Simulation summary

We ran r2SCAN+SOC on Hf2TiNi2Pd2As4 (Pm) (remark: The undoped crystal's own electrons and holes change the coefficient by 10 μV/K or more up to 10²⁰ per cm³ at 300 K, up to 10²¹ at 600 K and up to 10²¹ at 900 K, and the second set's often at heavier doping and lower temperature too. Those values, of which some even have their sign reversed, hang on the overlap, and on giving electrons and holes the same relaxation time. r2SCAN can close a real gap. HSE06 gives these bands no gap) and found that its lowest principal conductivity over scattering time at 300 K without doping is 5.8 ×10¹⁸ per Ω m s, its lowest principal conductivity over scattering time at 600 K without doping is 8.1 ×10¹⁸ per Ω m s and its lowest principal conductivity over scattering time at 900 K without doping is 11 ×10¹⁸ per Ω m s. We ran r2SCAN on the Co(2p) photoemission peak of CoIn3 (P42/mnm) (reference: CoTe2, in space group 164) and found that its Fermi-referenced E_B is 777.93 eV, its core-level shift is -0.13 eV, its core-level shift excluding final-state screening is 0.02 eV and its screening correction to the initial-state core-level shift is -0.15 eV.